First-principles data

formula	space group	system	method	remark	result
wurtzite gallium(III) nitride	P63mc	Li_{Ga} center, net magnetization 2 μB (q = 0), 1 μB (q = -1)	DD-r2SCAN + one-dimensional multiphonon theory with HSE06 coupling	from an extrapolated curve; near or past the s-wave limit, so it only shows fast capture; such values missed their lab check badly, and real capture can be far faster	σ_p(T = 300 K) for direct multiphonon capture of a hole at a defect of charge -1 2.4e-13 cm²
β-trisilicon tetranitride	-	Si_{N} center, N site with 3 Si ligands, mean bond length 1.74 Å, net spin moment 1 μB when the charge is 0 and 0 μB when it is -1, metastable geometry at charge 0	HSE06 + one-dimensional multiphonon theory	one charge is never the lowest (negative U); such values missed their lab check badly, and real capture can be far faster	electron capture cross-section σ_n at 300 K via direct multiphonon emission, defect charge q = 0 before capture 8.2e-24 cm²; electron capture cross-section σ_n at 150 K via direct multiphonon emission, defect charge q = 0 before capture 1.3e-24 cm²; electron capture cross-section σ_n at 450 K via direct multiphonon emission, defect charge q = 0 before capture 5.4e-23 cm²; direct multiphonon rate coefficient for electron capture at T = 300 K into the defect with initial charge q = 0 1.1e-16 cm³/s; apparent activation energy for thermally activated electron capture, from σ_n(T) near 300 K, capture at charge 0 0.10 eV
monoclinic hafnium dioxide	P21/c	Ir_{Hf} center, net magnetization 0 μB (q = -1), 1 μB (q = -2)	DD-r2SCAN + one-dimensional multiphonon theory with HSE06 coupling	a lower electronic state was found; one charge is never the lowest (negative U); one vibration describes it poorly; such values missed their lab check badly, and real capture can be far faster	electron capture cross-section σ_n at 300 K via direct multiphonon emission, defect charge q = -1 before capture 8.3e-16 cm²
4H-carborundum	-	Nb_{Si} center, quasi-cubic Si site, spin moment 0 μB in charge state +1 and 1 μB in charge state 0	HISS + one-dimensional multiphonon theory with HSE06 coupling	from an extrapolated curve; other routes probably dominate; depends on where the coupling is taken; such values missed their lab check badly, and real capture can be far faster	electron capture cross-section σ_n at 300 K via direct multiphonon emission, defect charge q = +1 before capture 2.8e-19 cm²
diamond cubic elemental silicon	Fd-3m	In_{Si}–Au_{Si} complex, net magnetization 1 μB (q = -1), 0 μB (q = -2)	DD-r2SCAN + one-dimensional multiphonon theory with HSE06 coupling	such values missed their lab check badly, and real capture can be far faster	electron capture cross-section σ_n at 300 K via direct multiphonon emission, defect charge q = -1 before capture 1.9e-17 cm²
quartz (silicon dioxide)	P3221	v_{O}–B_{Si} complex, net magnetization 1 μB (q = 0), 0 μB (q = -1)	HSE06 + one-dimensional multiphonon theory	the pair isn't bound at some charges; one vibration describes it poorly; near or past the s-wave limit, so it only shows fast capture; depends on where the coupling is taken; such values missed their lab check badly, and real capture can be far faster	electron capture cross-section σ_n at 300 K via direct multiphonon emission, defect charge q = 0 before capture 1.7e-14 cm²; electron capture cross-section σ_n at 150 K via direct multiphonon emission, defect charge q = 0 before capture 1.7e-14 cm²; electron capture cross-section σ_n at 450 K via direct multiphonon emission, defect charge q = 0 before capture 2e-14 cm²; direct multiphonon rate coefficient for electron capture at T = 300 K into the defect with initial charge q = 0 2.8e-07 cm³/s; apparent activation energy for thermally activated electron capture, from σ_n(T) near 300 K, capture at charge 0 0.01 eV
InGaZnO4	P2/m	Ir on Ga's site, with its cations ordered, net spin 1 μB at charge +1 and 2 μB at charge 0	DD-r2SCAN + one-dimensional multiphonon theory with HSE06 coupling	a lower electronic state was found; from an extrapolated curve; such values missed their lab check badly, and real capture can be far faster	electron capture cross-section σ_n at 300 K via direct multiphonon emission, defect charge q = +1 before capture 7.5e-14 cm²